## Q³ α-cristobalite SiO2(101) surface (4.9 SiOH nm⁻²), band of the O-H stretch of OH bonded to Ga (one mode per cell) at the reacting site after the step Ga-O-H* + HfCl4 → Ga-O-HfCl3* + HCl (earlier: GaMe3 binds at O-H and loses Me as CH4, then H2O replaces the grafted group's Me with OH, releasing CH4 (twice)), supercell cross-section 1.6 nm²
r²SCAN+rVV10 results
remark: the product may have lower forms
⟨d⟩ of the stretching bonds: 0.960 Å
longitudinal interatomic force constant (Cartesian IFC) of the bond: 50.6 eV/Å²

## monoclinic hafnium dioxide (P2_1/c), Lu_Hf–Zr_Hf pair, charge +1, spin 1, about C1 symmetry, nucleus: Lu with 7 O at 2.13 to 2.43 Å, part of the defect, 2.25 Å from the atom with the most spin
HSE06 results
Voronoi spin population of the atom: 0.006 electrons
s-projected spin magnetization within the atom's PAW sphere: -0.002 electrons
site-projected net spin of p character (PAW sphere): 0.002 electrons
d contribution to the site's PAW-sphere spin magnetisation: -0.004 electrons
f-projected spin magnetization within the atom's PAW sphere: 0.011 electrons

## non-crystalline Ga2O3, Ga atom (neighbours O at 1.86, 1.95, 1.97 and 2.09 Å; H at 1.65 Å; nearest metal Ga at 2.95 Å; 1.65 Å from the defect) at an O vacancy holding one H (charge +1; as H on metal; the missing O was bonded to 3 Ga; nearest metals Ga at 1.9 Å, Ga at 2.1 Å, Ga at 2.1 Å, Ga at 3.0 Å and Ga at 3.2 Å)
r²SCAN ΔSCF results
remark: not checked against measurements; a learned potential made the glass; without the cell's charged background, about 0.2 eV higher per unit of positive charge
core-electron binding energy shift ΔCEBE of Ga 2p from the Ga mean in the defect-free film: -0.12 eV

## isolated Co adatom on 2 ML of pseudomorphic Ta on Mo(110)
r²SCAN+rVV10 results
remark: not checked against measurements; functionals disagree on its spin; the added element's arrangement is assumed
adatom migration barrier for hopping in the most favorable direction: 0.409 eV

## GaAlAs2 (P-4m2) with Mg on 12.5% of the Ga sites (1.4×10²¹ cm⁻³), ordered alloy, periodic array of neutral dopants, at the undoped r2SCAN lattice, no spin-orbit coupling
HSE06 on r²SCAN geometries results
remark: not checked against measurements
number of free holes contributed by each dopant atom: 1
calculated intrinsic band gap of the host material: 1.824 eV

## 3R-molybdenum(IV) sulfide, Pd_Mo center
r²SCAN+rVV10 with HSE06 band edges results
remark: a lower state may be missing
zero-phonon line for electron capture in charge state 0: 0.78 eV
lattice reorganization energy λ (e⁻ capture, initial q = 0): 0.03 eV
photoluminescence linewidth at 300 K for recombination of a conduction-band electron with the defect in charge state 0: 0.09 eV

## melt-quenched amorphous InGaZnO4 (quench rate 3 K/ps), In atom (neighbours O at 2.17, 2.17, 2.20, 2.20 and 2.20 Å; H at 1.94 Å; nearest metal Zn at 2.99 Å; 1.94 Å from the defect) at an O vacancy holding one H (charge 0; as H on metal; the missing O was bonded to 2 In and 1 Ga; nearest metals Ga at 1.7 Å, In at 2.0 Å, In at 2.4 Å, Ga at 3.3 Å and Zn at 3.4 Å)
HSE06 on r²SCAN geometries results
remark: not checked against measurements; a learned potential made the glass; it may ionize in a larger cell; this method's Ga and In couplings were 30 to 70% too small in two measured radicals; the isotropic part lacks core polarization; this form is never the stable one in HSE06
Fermi contact term for ¹¹⁵In: 495 MHz
principal ¹¹⁵In hyperfine coupling constant of least magnitude: 475 MHz
¹¹⁵In hyperfine coupling tensor principal component (intermediate in magnitude): 476 MHz
¹¹⁵In hyperfine interaction along the principal axis of strongest coupling: 534 MHz

## H grain boundary diffusion along the Σ9 (221)[1-10] symmetric tilt boundary in fcc Ir
RPBE results
remark: the same calculation in r2SCAN missed its lab check
energy of substitutional H above the most favourable H configuration there: 1.10 eV
excess energy of H on an interstitial site over the most favorable H configuration there: 0.00 eV

## β-Si3N4 (P63/m), B on Si's site next to a vacancy of N, on the N site with 3 Si neighbours at a mean 1.73 Å, net spin 0 μB at charge 0 and 1 μB at charge -1
HISS results
remark: one charge is never the lowest (negative U); such values missed their lab check
0 K emission peak width (FWHM) for capture of a VBM hole by the -1 charge state: 0.57 eV

## gallium(III) nitride (GaN), As_N–B_Ga pair, charge +1, spin 1/2, about Cs symmetry, nucleus: Ga with 4 N at 1.93 to 2.01 Å, 4.77 Å from the atom with the most spin, mean of 2 alike
HSE06 results
remark: the isotropic part lacks core polarization
gallium-69 contact hyperfine constant: 12.0 MHz
b(⁶⁹Ga) (axial hf term, A∥ = a + 2b): 7.25 MHz

## bare Ru(0001), band of the Ru-C stretch of C bonded to O and Ru (one mode per cell) at the reacting site after the step CoCp(CO)2 → Co(C5H5)(CO)* + CO*, 1.0 nm² cell
PBEsol results
remark: not checked against measurements; the product may have lower forms
infrared band strength per cell for out-of-plane polarisation: 1.3 km/mol

## MoN (Pnma), B trapped at a vacancy of Mo
r2SCAN results
remark: not checked against measurements
base-10 logarithm of the number of vacancies per host atom needed to bind half of the boron atoms at 100 °C: -35.7
base-10 logarithm of the number of vacancies per host atom needed to bind half of the boron atoms at 400 °C: -19.7
base-10 logarithm of the number of vacancies per host atom needed to bind half of the boron atoms at 800 °C: -12.2

## Si–N bond-breaking reaction between HF2⁻ and a cluster mimicking silicon nitride (Si(OH)3-NH2) under aqueous conditions, 2 additional explicit water molecules, 1 M etchant, associative mechanism
LC-ωPBE-D3(BJ)/SMD//B3LYP-D4 results
remark: this method missed its lab check; ωB97M-V's Si-N barriers are far below those from measured etch rates
overall free-energy barrier ΔG‡ (25 °C, largest climb from the reactants or any earlier minimum): 41.4 kJ mol⁻¹
log10 k (Eyring, per bond, k in s⁻¹, 25 °C, 1 M etchant): 5.5

## protolytic elimination of HBr from TaBr3I2 + HI to form TaBr2I3 in the gas phase
ωB97X-D3(BJ) results
Ta–Br interatomic distance for the bond that reacts in the first reactant: 2.42 Å
MBO of the reacting Ta–Br bond in reactant 1: 1.21
Hirshfeld partial charge on the Ta atom of the first reactant: 0.42 e
second reactant's reacting H–I bond length: 1.61 Å
MBO of the reacting H–I bond in reactant 2: 0.99

## polar orthorhombic (Pca21) HfO2 with Mg on 3.12% of the cation sites and Ta on 6.25% of the cation sites, stress-free, one quasi-random Hf29Ta2MgO64 cell, single domain, axis 1 the long one and 3 along the polarization as counted from fluorite
r2SCAN results
remark: not checked against measurements
piezoelectric modulus d33: -1.6 pm/V
piezoelectric modulus d31: -4.5 pm/V
piezoelectric modulus d32: -1.6 pm/V
piezoelectric modulus d15: -3.7 pm/V
piezoelectric modulus d24: 6.6 pm/V
clamped-film piezoelectric coefficient d33,f along c: -3.24 pm/V

## 4H-carborundum, defect pair of substitutional vanadium on the silicon site and the hydrogen interstitial, at the h site of Si, total magnetic moment 2 μ_B for q = 0 and 1 μ_B for q = -1, metastable configuration for q = 0
HISS results
remark: this method missed its lab check
E(0/-) - E_VBM: 2.53 eV
E_CBM - E(0/-): 1.15 eV

## anatase titania (I4_1/amd), Sn_Ti center, N↑ − N↓ equivalent to 1 μB at q = +1 and 0 μB at q = 0
r²SCAN + one-dimensional multiphonon theory with HSE06 coupling results
remark: one charge would lose its carrier to a band; the host also self-traps holes; from an extrapolated curve; such values missed their lab check badly, and real capture can be far faster
direct multiphonon-emission cross section for valence-band hole capture at 300 K, q = 0: 2.5e-18 cm²

## HfZrO4 (Pc), S on O's site, polar orthorhombic phase, Hf and Zr in alternate (001) planes, charge +1, spin 1/2, on the O site with 2 Hf and 1 Zr at a mean 2.11 Å, about C1 symmetry, nucleus: O with 2 Hf at 2.07 to 2.20 Å and 1 Zr at 2.17 Å, 2.6 Å from the atom with the most spin
PBEsol on HSE06 geometries results
remark: this charge is never the stable one
¹⁷O hyperfine coupling (A_xx + A_yy + A_zz)/3: -17.3 MHz
electron–nuclear dipolar coupling constant T for ¹⁷O (A∥ = A_iso + 2T): -18.2 MHz
Voronoi spin population of the atom: 0.117 electrons

## amorphous In-Ga-Zn oxide (In:Ga:Zn = 1:3:6), O atom (bonded to 4 Zn; to 1 Ga and 3 Zn without the defect; 2.44 Å from the defect) at an O vacancy (charge +2; the missing O was bonded to 1 Ga and 2 Zn; nearest metals Zn at 1.8 Å, Ga at 2.4 Å, Zn at 2.5 Å, Zn at 2.7 Å and Ga at 2.8 Å)
r2SCAN results
remark: such values missed their lab check; a learned potential made the glass; includes a lasting rearrangement of the glass
oxygen-17 quadrupolar coupling C_Q: 2.90 MHz
EFG asymmetry parameter η: 0.59

## the reactant complex of the gas-phase oxidative addition MoCl4 + SiHCl3 → MoH(SiCl3)Cl4, triplet
PBE0-D3(BJ)//ωB97X-D3(BJ) results
remark: not checked against measurements
ΔH_298 with respect to the isolated reactants: -12.2 kJ mol⁻¹

## gas-phase reaction in which the acetylacetonate complex Ir(acac)(CO)2 oxidatively adds GeH4 to afford IrH(GeH3)(acac)(CO)2, acac: acetylacetonate
ωB97X-D3(BJ) results
Ge···H separation in the product after cleavage of this bond: 2.79 Å
Mayer bond order between the formerly bonded Ge and H atoms in the product: 0.05
d(Ir–Ge) of the new bond in the product: 2.46 Å
Mayer bond order of the product's new iridium–germanium bond: 0.79
d(Ir–H) of the new bond in the product: 1.58 Å
Mayer bond order of the product's new iridium–hydrogen bond: 0.86

## diamond (carbon), Be_C–Mg_C pair, charge -1, spin 1/2, about Cs symmetry, nucleus: C with 4 C at 1.50 to 1.55 Å, 1.5 Å from the atom with the most spin, mean of 2 alike
HSE06 results
¹³C isotropic hyperfine parameter a_iso: -13.0 MHz
dipolar part of the ¹³C hyperfine interaction, (A∥ − A_iso)/2: 2.12 MHz
Voronoi spin population of the atom: 0.005 electrons
s-projected spin magnetization within the atom's PAW sphere: -0.002 electrons
site-projected net spin of p character (PAW sphere): -0.004 electrons

## the gas-phase protolysis MoCp2Cl2 + HCl → MoCpCl3 + CpH
PBE0-D3(BJ)//ωB97X-D3(BJ) results
remark: the same calculation in ωB97M-V missed its lab check on transition metals' reaction enthalpies
molar reaction enthalpy Δ_rH at T = 298 K: 43.2 kJ mol⁻¹

## clean (2×2) adatom-reconstructed Si(111) surface, with rest atoms, after uptake of 19.5 F atoms/nm², removal of one surface atom as SiF2(g), 1.53 nm^2 surface supercell
HSE06//r²SCAN+rVV10 results
remark: not checked against measurements; a rebuilt layer, which a real surface needn't reach; an upper bound
minimum removal energy over the sites sampled, any ligands coming from the surface: 1.77 eV